Simulation summary

- Sc₃NiRu₂ (No. 65): r2SCAN meta-GGA ε″ (interband, 3 eV) 12, ε″ (interband, 5 eV) 13
- Tl₂MnGeTe₄ (No. 121): r2SCAN+rVV10 shifted to the HSE06 gap no(589 nm) 4.10, RI at 589 nm (along c) 4.23
- Sr₂Cu₄Sn₃Ge (No. 115), 119Sn Mössbauer parameters: r2SCAN meta-GGA average Mössbauer isomer shift (IS) referenced to CaSnO₃ or SnO₂ 1.91 mm/s
- Cu₃Au₈ (No. 12): r2SCAN meta-GGA ε″ (interband, 3 eV) 6.9, ε″ (interband, 5 eV) 4.8
- PrPm₂N₃ (No. 164): r2SCAN shifted to the HSE06 gap (remark: 4f levels left out) calculated absorption threshold measured from the band-gap energy 0.15 eV, direct optical absorption onset E_onset at 10 μm⁻¹ 0.80 eV, direct absorption coefficient at 589 nm 24 per μm, ideal solar conversion efficiency of a 0.5 micron thick PV cell without phonon-assisted absorption 17.0 %
- ScMn₆As₄ (No. 187): r2SCAN meta-GGA Fermi-level DOS projected onto Sc 3d orbitals (per eV per Sc atom) 0.47, Fermi-level DOS projected onto Mn 3d orbitals (per eV per Mn atom) 0.55, Fermi-level DOS projected onto As 4s orbitals (per eV per As atom) 0.016, Fermi-level DOS projected onto As 4p orbitals (per eV per As atom) 0.15
- LiAgPa2O6 (R3): r2SCAN meta-GGA atomic volume 14.0 Å3/atom
- C₆H₈K₂O₈ (No. 14): r2SCAN+rVV10 O 2p orbital occupancy per atom 4.8, band center ε_2p − E_VBM of occupied O states -3.24 eV
- GdPt₂In (No. 194): r2SCAN meta-GGA ρλ along the worst axis 16.9 ×10⁻¹⁶ Ω m², spin polarization of the current 3 %
- NpOCl4 (I4/m): r2SCAN+rVV10 effective mass of electrons 3.70 m₀
- orthorhombic Cu₄O(AsO₄)₂: r2SCAN shifted to the HSE06 gap refractive index n along [100] at λ = 589 nm 2.11, index of refraction along b at a wavelength of 589 nm 2.02, RI at 589 nm (along c) 1.93
- BaPdAgGe₂ (No. 119): r2SCAN meta-GGA absolute value of the nuclear quadrupole coupling constant of germanium 28.8 MHz, highest Ge NQR frequency 4.77 MHz
- Rb₃NaBr₄ (No. 65): r2SCAN+rVV10 atomic volume 36.6 Å3/atom
- Sc2O2S (P63/mmc): GW (G₀W₀@r2SCAN) calculated bandgap energy 3.87 eV
- Ti3Pt2Ga3 (P-62m): r2SCAN meta-GGA ρλ along the worst axis 23.5 ×10⁻¹⁶ Ω m², spin polarization of the current -4 %
- La₃Mg₃IrAu₂ (No. 189): r2SCAN meta-GGA ε″ (interband, 3 eV) 9.9, ε″ (interband, 5 eV) 6.8
- KPu₄Cl₁₂ (No. 204): r2SCAN+rVV10 DOS(EF) (with SOC) 0.57 per eV per atom
- Rb2VOF5 (I4mm): r2SCAN meta-GGA absolute value of the nuclear quadrupole coupling constant of vanadium 11.5 MHz, highest V NQR frequency 2.45 MHz, Vzz at the O nucleus -3.70 ×10²¹ V/m², η of the EFG at O 0.00, absolute value of the nuclear quadrupole coupling constant of oxygen 2.29 MHz, highest O NQR frequency 0.688 MHz
- BaCuP₂ (No. 10): r2SCAN meta-GGA Vzz at the Cu nucleus 9.47 ×10²¹ V/m², η of the EFG at Cu 0.17, absolute value of the nuclear quadrupole coupling constant of copper 50.4 MHz, highest Cu NQR frequency 25.3 MHz
- ScPSe₂S₂ (No. 2): r2SCAN+rVV10 pressure derivative of the band gap -40.9 meV/GPa, calculated V(dE_g/dV) 0.93 eV, calculated logarithmic volume derivative of the minimum direct bandgap 0.89 eV, hydrostatic bulk modulus 22.8 GPa
- K₂Mg₅Pb₃ (No. 139): r2SCAN meta-GGA Vzz at the K nucleus 0.24 ×10²¹ V/m², η of the EFG at K 0.00, absolute value of the nuclear quadrupole coupling constant of potassium 0.345 MHz, highest K NQR frequency 0.172 MHz
- Tl₃AcSb₂Te₆ (No. 12): r2SCAN+rVV10 average Tl Bader charge 0.44 e, average Ac Bader charge 1.87 e, average Sb Bader charge 0.68 e, average Te Bader charge -0.76 e
- ZnVO3 (Cmcm): r2SCAN+U pressure derivative of the band gap 6.7 meV/GPa, calculated V(dE_g/dV) -0.90 eV, calculated logarithmic volume derivative of the minimum direct bandgap -0.74 eV, slope of ln(magnetic moment) vs. ln(volume) 0.34, hydrostatic bulk modulus 133 GPa
- Y₃MgCu₂AgIn₂ (No. 38): r2SCAN meta-GGA shortest Mg–Ag distance 2.74 Å, shortest Cu–In distance 2.81 Å, shortest Y–Cu distance 3.02 Å
- AmMoN₃ (No. 15): r2SCAN meta-GGA shortest Mo–N distance 1.78 Å, shortest Am–N distance 2.33 Å
- YSc (No. 12): r2SCAN meta-GGA Y 4d orbital occupancy per atom 2.2, mean energy of the filled yttrium 4d states measured from the Fermi level -0.98 eV, Sc 3d orbital occupancy per atom 1.7, mean energy of the filled scandium 3d states measured from the Fermi level -0.76 eV
- C12H18Co3N4O18 (P-1): HSE06 hybrid DFT maximum absolute site-projected moment within Co spheres 2.64 μB
- Ba₄ZnIn₂ (No. 139): r2SCAN meta-GGA mean atoms-in-molecules (AIM) basin volume for Ba 35.6 Å^3, mean atoms-in-molecules (AIM) basin volume for Zn 46.4 Å^3, mean atoms-in-molecules (AIM) basin volume for In 53.7 Å^3
- Cs4HfS4 (I-42m): HSE06 hybrid DFT calculated direct gap Eg^dir 4.04 eV, calculated band gap with SOC 4.03 eV, calculated minimum vertical band gap in the presence of SOC 4.03 eV
- Sc₃ZrFe₈ (No. 160): r2SCAN meta-GGA density of states at the Fermi level 0.28 per eV per atom
- SrSn2Bi (P4/mmm): r2SCAN+rVV10 ε″ (interband, 0.5 eV) 70, ε″ (interband, 0.75 eV) 66, ε″ (interband, 1 eV) 55, ε″ (interband, 1.25 eV) 38, ε″ (interband, 1.5 eV) 31, ε″ (interband, 2 eV) 16
- Sr₂CaSn₂ (No. 127): r2SCAN meta-GGA Js 0.037 T, spin polarization at the Fermi level 52 %